DFT results

breakup of the free negative ion SiHFBr⁻ into SiHF⁻ and Br fragments by ωB97M-V//ωB97X-D3(BJ) (remark: not checked against measurements) -> fragmentation energy at 0 K 4.16 eV
the gas-phase reaction SbH2(OtBu) → SbH2 + OtBu by CCSD(T)//PBE0-D3(BJ) (remark: not checked against measurements) -> ΔH_diss(298 K) of the bond 273.6 kJ mol⁻¹
(101) twin grain boundary in MnP-type NiSi decorated with interstitial O atoms, 0.99 solute atoms per nm² by PBEsol (remark: not checked against measurements; a lower structure may exist) -> lowest segregation energy relative to the same kind of site in bulk NiSi (negative if bound) -1.19 eV
WCl5 on hydroxyl-covered monoclinic HfO2 (-111) with μ1-OH, bridging OH and H2O densities of 2.3, 2.3 and 2.3 nm⁻², respectively, coverage 0.76 per nm², intact by r2SCAN+rVV10 (remark: a bond of the surface opens) -> net atoms-in-molecules (Bader) charge on the adsorbate -0.50 e, E_vac(after adsorption) − E_vac(before adsorption) 1.10 eV, absolute value of the Hirshfeld magnetic moment on the adsorbate 1.02 μB
bare (110)-oriented tantalum surface, ordered monolayer of the phosphonic acid C10H6F17O3P (R-PO(OH)2 → RPO3H* + ½ H2, R = 1H,1H,2H,2H-perfluorodecyl), 3.26 molecules per nm², 1 per cell by optB88-vdW on rev-vdW-DF2 geometries (remark: not checked against measurements) -> grafting energy per molecule from the vapour onto the ungrafted surface (favourable when negative) -4.06 eV
amorphous InGaZnO_x (In/Ga/Zn molar ratio 5/1/3), Ga atom (bonded to 4 O at 1.83 to 1.88 Å), defect-free, quenched sample 3 by r2SCAN (remark: such values missed their lab check; a learned potential made the glass) -> ⁷¹Ga quadrupole coupling constant (C_Q) 6.1 MHz, electric-field-gradient (EFG) asymmetry η 0.43
W (110), bare, WCl5 adsorbed on a full inhibitor layer of butanethiol (bound by BuSH → C4H9* + S* + ½ H2; 2.7 per nm²), less one molecule per cell,, 1.48 nm² cell by rev-vdW-DF2//r2SCAN+rVV10 (remark: not checked against measurements) -> non-dissociative adsorption energy (negative if bound) -4.63 eV
gaseous ZnCl(O2CH), name: chloro(formato)zinc by binary-encounter-Bethe (BEB) theory on Hartree-Fock orbitals with an ωB97M-V threshold (remark: not checked against measurements) -> total cross section for ionization by electron impact at 12 eV 0.129 Å², total cross section for ionization by electron impact at 15 eV 1.01 Å², total cross section for ionization by electron impact at 20 eV 2.87 Å², total cross section for ionization by electron impact at 30 eV 5.82 Å², total cross section for ionization by electron impact at 50 eV 8.65 Å², total cross section for ionization by electron impact at 70 eV 9.57 Å²
a-InGaZnO (In:Ga:Zn = 5:1:6) with one O atom replaced by F, at an O site originally bonded to Zn at 1.91 Å, Zn at 1.93 Å, Zn at 1.94 Å, Zn at 1.98 Å, Fermi level at the conduction band minimum, against ½F2 and ½O2 by r2SCAN (remark: a learned potential made the glass; not checked against measurements; one site in one model; in a larger cell the conduction band may take its electrons) -> energy required to form the defect in charge state -1 0.24 eV
Al in Fm-3m, cleavage on the (100) plane, cut between atomic planes 1.99 Å apart by r2SCAN (remark: not checked against measurements) -> Griffith work of fracture after relaxation in a 1×1 in-plane cell (both fracture surfaces together) 2.17 J/m^2, rigid W_sep (both faces together, unrelaxed) 2.18 J/m^2, maximum traction under rigid separation 16.0 GPa, crack opening at the maximum of the traction–separation curve 0.6 Å, ideal work of separation per severed bond (no relaxation) 0.27 eV
bare Ru(0001), reaction HfCp(NMe2)3 → C11H22HfN3* + H* (by C-H scission; HfCp(NMe2)3 = (cyclopentadienyl)tris(dimethylamido)hafnium) at a full inhibitor layer of butanal (bound by butanal → C4H7O* + ½ H2; 3.8 per nm²), less one molecule per cell,, 1.57 nm² cell, gas at 10 Pa by transition-state theory on optB88-vdW//r2SCAN+rVV10 (remark: not checked against measurements; with estimated vibrations) -> kB T² d ln k/dT for the reaction from the adsorbed state at 250 °C 0.43 eV, log10 of the rate constant from the adsorbed state in s⁻¹ at 250 °C 4.2, log10 of the reverse rate constant in s⁻¹ at 250 °C 9.5, log10 of the reaction probability at 250 °C -5.0
an O vacancy in amorphous Ga-Zn oxide (Ga:Zn = 5:1), 174-atom sample no. 7 by HSE06 (relaxed in HSE06) + transition-state theory with r2SCAN prefactors (remark: a learned potential made the glass; not checked against measurements) -> log10(D [cm²/s]) (q = +2, T = 100 °C) -19.5, log10(D [cm²/s]) (q = +2, T = 200 °C) -15.8, log10(D [cm²/s]) (q = +2, T = 300 °C) -13.4, log10(D [cm²/s]) (q = +2, T = 400 °C) -11.8
TiSi2 in Fddd, N_i, with a the shortest axis and c the longest by PBEsol + defect scattering theory (remark: not checked against measurements) -> isotropic average of the dilute-limit defect resistivity per at.% 13.0 μΩ cm per at.%
C2H6* -> C2H5* + H* on PtSi(011) with Si termination, in the b < a < c setting by RPBE//rev-vdW-DF2 (remark: not checked against measurements) -> ΔE of reaction with adsorbates at infinite separation -0.91 eV
gas-phase reaction TeH(OEt) → TeH2 + MeCHO by r2SCAN-D4//PBE0-D3(BJ) (remark: not checked against measurements) -> one-step activation enthalpy at 298 K 225.6 kJ mol⁻¹
aqueous conversion of [WO(O2)2(H2O)2] (distorted pentagonal bipyramidal, singlet, ligand bound by 4 O) to [WO(HO2)(O2)(OH)(H2O)2] (pentagonal bipyramidal, singlet, ligand bound by 3 O, protonated at O), balanced by liquid water; ligand, in any protonation state: peroxide by PBE0-D3(BJ)/SMD//B3LYP-D4 with no outer waters (remark: not checked against measurements) -> ΔG°(25 °C) 25.5 kJ mol⁻¹
monoclinic ZrO2 in P2_1/c, V_O, charge -1, spin 1/2, on the O site with 4 Zr at a mean 2.21 Å, about C1 symmetry, nucleus: Zr with 6 O at 2.03 to 2.32 Å, 3.31 Å from the atom with the most spin by DD-PBE0 on HSE06 geometries (remark: hardly checked against measurements for such a metal; the orbital term is left out, and may be large; the isotropic part lacks core polarization) -> ⁹¹Zr dipolar hyperfine term T (A∥ = a_iso + 2T) 3.48 MHz
low-density amorphous InGaZnO4 (4.75 g/cm³), Ga atom (bonded to 4 O; 3.80 Å from the defect) at an O vacancy (charge +2; the missing O was bonded to 1 In, 1 Ga and 1 Zn; nearest metals Zn at 2.0 Å, In at 2.3 Å, Ga at 2.9 Å, Zn at 3.2 Å and Ga at 3.3 Å) by r2SCAN (remark: such values missed their lab check; a learned potential made the glass) -> ⁷¹Ga quadrupole coupling constant (C_Q) -15.3 MHz, electric-field-gradient (EFG) asymmetry η 0.80
β-Si3N4, Sb_N, on the N site with 3 Si neighbours at a mean 1.74 Å, net spin 1 μB at charge -3 and 0 μB at charge -4 by DD-r2SCAN (remark: it has rearranged away from the named sites; one charge is never the lowest (negative U); an unsure charge correction; such values missed their lab check) -> free-to-bound emission linewidth at 0 K (hole capture in charge state -4) 0.47 eV
native cobalt oxide, modelled as wurtzite CoO(0001) with 5.7 bridging OH/nm², MoO2Cl2 adsorbed on a full inhibitor layer of acetic acid (bound by AcOH + OH* → C2H3O2* + H2O; 5.7 per nm²), 1.40 nm² cell by rev-vdW-DF2//r2SCAN+rVV10 (remark: not checked against measurements; its electronic state is in doubt; this method nearly closes the oxide's gap) -> non-dissociative adsorption energy (negative if bound) -0.37 eV
sinoite (Si2N2O), F_O–V_Si pair, charge -1, spin 1, about C1 symmetry, nucleus: Si with 1 O at 1.62 Å and 3 N at 1.68 to 1.74 Å, 1.68 Å from the atom with the most spin by DD-PBE0 on HSE06 geometries -> spin density integrated over the atom's Voronoi cell 0.007 electrons
the gas-phase dissociative ionization e⁻ + MnBr(CO)2 → Mn(CO)2 + Br⁺ + 2 e⁻ by ωB97M-V//ωB97X-D3(BJ) (remark: not checked against measurements) -> thermodynamic energy threshold E_thr at 0 K 15.59 eV
F in place of one Si atom 4.4 Å below the Si-terminated tetragonal MoSi2(112) surface by BEEF-vdW on rescaled rev-vdW-DF2 geometries (remark: the same calculation in rev-vdW-DF2 missed its lab check on pure metals) -> ΔE for host + HF(g) → host with F replacing one Si + ½ H2(g) + Si(s) 3.55 eV
single Pd atom on S-deficient freestanding monolayer 1T-PtS2, one S atom removed from the top surface, where it lands from above by r2SCAN+rVV10 (remark: this method missed its lab check) -> z (mid-plane of the sheet = 0) 1.50 Å
aqueous cleavage of the Al-N bond of [Al(OH)3-NH2]⁻ (a cluster model of AlN in an alkali) by F⁻, 3 further explicit waters, etchant at 1 mol/L, a path on which the metal first binds the new group by LC-ωPBE-D3(BJ)/SMD//B3LYP-D4 (remark: this method missed its lab check; continuum solvation is poor at so high a charge; the metal has fewer neighbors than in many solids, so may react far more easily than its film; the metal may hold too few waters; ωB97M-V's barriers on metals are below measured ones) -> Gibbs free energy barrier at 25 °C (largest rise from the reactants or any preceding minimum) 42.9 kJ mol⁻¹, per-bond log10 TST rate (rate in s⁻¹) for 1 M etchant at T = 25 °C 5.3
trimethylsilyl-passivated SiO2 (101) surface (α-cristobalite model) with 2.4 ≡Si-O-SiMe3 and 2.4 OH per nm², etch step (*O)Si(CH3)3 + H2O(g) → (*O)Si(CH3)2(OH) + CH4(g) (H2O replacing CH3), 1.63 nm² cell by r2SCAN+rVV10 -> Si-O separation at the saddle point (bond formed in the reaction) 1.82 Å, C-H separation at the saddle point (bond formed in the reaction) 1.55 Å, interatomic O-H distance in the activated complex (bond cleaved by the reaction) 1.10 Å, interatomic Si-C distance in the activated complex (bond cleaved by the reaction) 2.22 Å, lower bound on the barrier's imaginary frequency along the reaction coordinate at the transition state 1019 1/cm
yttrium–scandium co-doped tetragonal ZrO2 (P42/nmc), on 3.12% and 3.12% of cation sites respectively, with 1.56% of O sites vacant as compensation, stress-free, one quasi-random Zr30YScO63 cell by LDA (remark: the same calculation in r2SCAN+rVV10 missed its lab check) -> relative energy with respect to the ferroelectric Pca2_1 phase -17.4 meV per formula unit
amorphous Al2O3 with 7.2 OH/nm², reaction O-H* + MoF6 → O-MoF5* + HF at a full inhibitor layer of acetic acid (bound by AcOH + OH* → C2H3O2* + H2O; 5.4 per nm²), 1.11 nm² cell by r2SCAN+rVV10 (remark: not checked against measurements; one patch of a glass that a learned potential made; the reference layer relaxed to a lower form; the slab has a lower form) -> overall energy change of reaction from isolated reactants to isolated products 2.08 eV
amorphous InGaZnO_x (In/Ga/Zn molar ratio 1/1/2), O atom (neighbours Ga at 1.86 Å (which has 4 O), Zn at 1.93 Å (4 O), Zn at 1.98 Å (4 O), Zn at 2.27 Å (4 O); 2.73 Å from the defect) at an O vacancy (charge 0; the missing O was bonded to 1 Ga and 2 Zn; nearest metals Ga at 1.5 Å, Zn at 1.6 Å, Zn at 1.7 Å, Zn at 3.2 Å and Ga at 3.3 Å), 1 eV broadening, energy scale calibrated to ZnO's measured peak by r2SCAN with half a core hole (remark: such values missed their lab check; a learned potential made the glass) -> O K-edge absorption onset at a cross section of 0.25 Mb 532.62 eV, centre of gravity of the oxygen K-edge X-ray absorption spectrum over 528–548 eV 538.84 eV, 1st peak energy in O K-XANES (of 4 peaks) 536.1 eV, O K-edge absorption peak energy (2nd of 4 peaks) 537.9 eV, O K-edge absorption peak energy (3rd of 4 peaks) 544.0 eV, E_peak (O K-edge XAS, peak 4 of 4) 547.3 eV
clean GaP(001)-2×4 with mixed dimers, reaction GaCl(g) → GaCl* (adsorption of a growth species), 2.36 nm² cell by RPBE//r2SCAN+rVV10 (remark: not checked against measurements; a bond of the slab itself opens) -> adsorption energy (negative if bound) -0.52 eV
aqueous cleavage of the Si-Si bond of SiH-Si across the dimer of a nine-atom cage cut from Si(100) and capped with H (a cluster model of silicon) by F⁻, 3 further explicit waters, etchant at 1 mol/L, associative path by LC-ωPBE-D3(BJ)/SMD//B3LYP-D4 (remark: this method missed its lab check; no saddle was found, so a constrained structure stands in for it) -> Gibbs free energy of TS2 (Si–Si bond cleavage) relative to the separated reactants at 25 °C 89.4 kJ mol⁻¹, ΔG(isolated reactants → TS3) at 25 °C with the Si-O bond forming in TS3 102.4 kJ mol⁻¹
gas-phase dissociative ionization e⁻ + InMe(NH3) → In(NH3) + CH3⁺ + 2 e⁻ by CCSD(T)//ωB97X-D3(BJ) (remark: not checked against measurements) -> thermodynamic energy threshold E_thr at 0 K 12.08 eV